FeCuO (P4/nmm), 2D form, 1-layer; HISS (remark: not the ground state; doubtful: the cells may be in different spin or electronic states, so their differences needn't come from the stated change); highest spin magnetic moment among all atomic sites: 3.760 μB
LiBa2RuO6(110) surface (Fm-3m), film thickness 5.6 Å; HISS; highest spin magnetic moment among all atomic sites: 0.556 μB
BiCrS3 (P-1); DFT-LDA; highest spin magnetic moment among all atomic sites: 2.921 μB
V2CdBr6, 2D form; r2SCAN+rVV10; highest spin magnetic moment among all atomic sites: 2.705 μB
Li2UBr6(110) surface (C2/m), film thickness 11.4 Å; TASK; highest spin magnetic moment among all atomic sites: 2.147 μB
Mg2CuAs2O8 (P-1); SOGGA; highest spin magnetic moment among all atomic sites: 0.609 μB
SrBPO5 (P3121), neutral H interstitial, 24-atom cell; r²SCAN (remark: doubtful: differences from other cells or methods may come from unequal k-meshes, smearings or other settings); highest spin magnetic moment among all atomic sites: 0.677 μB
RbCrVCl6, thin film exposing the (11-20) face, with a thickness of about 9 Å; SOGGA; highest spin magnetic moment among all atomic sites: 3.286 μB
RbCrF6 (R-3), (11-20) surface, 3.8 Å film; GGA-PBEsol; highest spin magnetic moment among all atomic sites: 0.816 μB
Cs2LiCrBr6(10-10) surface (P-3m1), film thickness 19.3 Å; r²SCAN; highest spin magnetic moment among all atomic sites: 3.035 μB
Rb4MnBr6 (R-3c); r2SCAN+rVV10; highest spin magnetic moment among all atomic sites: 4.630 μB
Sr11LuO24 (Amm2); GGA-PBEsol; highest spin magnetic moment among all atomic sites: 0.464 μB
MgVO2 (C2/m); GGA-PBEsol; highest spin magnetic moment among all atomic sites: 1.947 μB
NaBrF2 (P6_3/mmc), substitutional Te on the Br site (Te_Br), on 1 of 8 sublattice sites; r²SCAN; highest spin magnetic moment among all atomic sites: 0.475 μB
Cs2VF4(001) surface (I4/mmm), film thickness 7.3 Å; r²SCAN (remark: not the ground state); highest spin magnetic moment among all atomic sites: 2.412 μB
BaSrCuSi2O7 (P2_1); r2SCAN0; highest spin magnetic moment among all atomic sites: 0.821 μB; mixing energy relative to Ba2CuSi2O7 and Sr2CuSi2O7 in the P-421m structure: -0.440 meV per atom
Sr2HFCl2 (P-4m2), neutral Sr vacancy defect (v_Sr), 24-atom host supercell; TASK (remark: doubtful: differences from other cells or methods may come from unequal k-meshes, smearings or other settings); highest spin magnetic moment among all atomic sites: 0.388 μB
Cs4RuO4 (C2/m); DFT-LDA; highest spin magnetic moment among all atomic sites: 1.230 μB
MgCd4S5 (Cm), substitutional P on the S site (P_S) (site 2 of 5), on 1 of 15 sublattice sites; GAM; highest spin magnetic moment among all atomic sites: 0.305 μB
SnVPtS6 (Cm); r2SCAN+D3(BJ); highest spin magnetic moment among all atomic sites: 1.233 μB
RbCl (R3m), substitutional S on the Cl site (S_Cl) (site 2 of 2), S doping level: 25%; rMGGAC (remark: doubtful: differences from other cells or methods may come from unequal k-meshes, smearings or other settings); highest spin magnetic moment among all atomic sites: 0.501 μB
Sb2SeTe2 (Pnma), neutral antisite Sb on the Se sublattice (Sb_Se), 40-atom host supercell; M08-SO; highest spin magnetic moment among all atomic sites: 0.485 μB
MnTa2S6 (C2/m); HSEsol; highest spin magnetic moment among all atomic sites: 2.164 μB
Ba2CaRuO6(110) surface (Fm-3m), film thickness 11.7 Å; HSE (remark: not the ground state); highest spin magnetic moment among all atomic sites: 1.754 μB
KAgRuCl6 (P312); r²SCAN; highest spin magnetic moment among all atomic sites: 1.290 μB
TlMnVCl6(11-20) surface (P312), film thickness 12.6 Å; r²SCAN; highest spin magnetic moment among all atomic sites: 4.556 μB
VSe2 (R3m), 2D form, 3L; r2SCAN+D3(BJ); highest spin magnetic moment among all atomic sites: 1.109 μB
orthorhombic MgSiN2 (Pna2_1), substitutional Nb on the Si site (Nb_Si), on 1 of 8 sublattice sites; GGA-PBEsol (remark: doubtful: differences from other cells or methods may come from unequal k-meshes, smearings or other settings); highest spin magnetic moment among all atomic sites: 0.432 μB
AgAuCu2F12 (C2); DFT-LDA; highest spin magnetic moment among all atomic sites: 0.001 μB
MgV4O10 (P-1); r2SCAN+rVV10; highest spin magnetic moment among all atomic sites: 0.776 μB
In4Al19GeAs4Sb20 (P3m1); sX-LDA (remark: doubtful); highest spin magnetic moment among all atomic sites: 0.000 μB
FrCrSe2 (R3m); mBJ; highest spin magnetic moment among all atomic sites: 2.900 μB